Q: What does optB88-vdW//r²SCAN+rVV10 give for the reaction O-H* + ZnEt2 → O-ZnEt* + C2H6 (ZnEt2 = diethylzinc) at a full inhibitor layer of (dimethylamino)trimethylsilane (bound by SiMe3(NMe2) + H* → SiC3H9* + C2H7N; 2.5 per nm²), less one molecule per cell, on a-HfO2 with a surface OH coverage of 6.7 per nm² (supercell area of 1.19 nm²) (remark: not checked against measurements; one patch of a glass that a learned potential made)?
A: The TS energy relative to separated reactants is -0.66 eV, the activation barrier relative to the adsorbed state is 0.31 eV, the transition-state energy difference between the inhibited and uninhibited surfaces (inhibited − uninhibited, each at its best site) is -0.36 eV, the adsorbed-product state energy with respect to the isolated reactants is -2.23 eV and the net reaction energy with reactants and products at infinite separation is -1.78 eV.

Q: What does rev-vdW-DF2//r²SCAN+rVV10 give for the reaction Ru(tmm)(CO)3 → Ru(tmm)(CO)2* + CO* (Ru(tmm)(CO)3 = tricarbonyl(trimethylenemethane)ruthenium) at a full inhibitor layer of butylsilane (bound by SiH3(nBu) → SiC4H11* + ½ H2; 5.6 per nm²) on bare TiN(100) (1.78 nm² cell) (remark: not checked against measurements; from a constrained structure, not a true saddle)?
A: The TS energy relative to separated reactants is 5.60 eV and the transition-state energy difference between the inhibited and uninhibited surfaces (inhibited − uninhibited, each at its best site) is 5.90 eV.

Task: estimate the optB88-vdW//r²SCAN+rVV10 result for the reaction Ru(EtCp)2 → Ru(EtCp)* + EtCp* (Ru(EtCp)2 = bis(ethylcyclopentadienyl)ruthenium) on clean (10-10) facet of Ru (supercell area of 0.92 nm²) (remark: r2SCAN+rVV10 missed its lab check on barriers; a higher saddle may lie on the way; crowded by its periodic images; its electronic state is in doubt; r2SCAN+rVV10's magnetism here may be an artefact; the saddle may be that of another motion).
Answer: TS energy relative to separated reactants -2.76 eV

Task: estimate the r²SCAN+rVV10 result for the reaction HfCp(OMe)3 → Hf(C5H5)(OMe)2* + OMe* (HfCp(OMe)3 = (cyclopentadienyl)trimethoxohafnium) at a full inhibitor layer of acetylacetone (enol) (bound by Hacac → C5H7O2* + ½ H2; 2.7 per nm²) on clean (111) facet of Cu (supercell area of 1.48 nm²) (remark: not checked against measurements; an unconfirmed saddle; the inhibitors move aside, over an unknown barrier).
Answer: TS energy relative to separated reactants -0.21 eV, activation barrier relative to the adsorbed state 0.44 eV and transition-state energy difference between the inhibited and uninhibited surfaces (inhibited − uninhibited, each at its best site) 0.54 eV

Q: What does optB88-vdW//r²SCAN+rVV10 give for the reaction [C2H6N]* + HfCl4 → Cl* + [C2H6N]HfCl3* at a full inhibitor layer of (dimethylamino)trimethylsilane (bound by SiMe3(NMe2) → SiC3H9* + C2H6N*; 1.2 per nm²) on (2×1) oxygen-covered W(110) surface (½ ML in threefold sites) (supercell area of 1.70 nm²) (remark: not checked against measurements; a higher saddle may lie on the way; an unconfirmed saddle; other bonds change too)?
A: The TS energy relative to separated reactants is -0.50 eV and the activation barrier relative to the adsorbed state is 1.08 eV.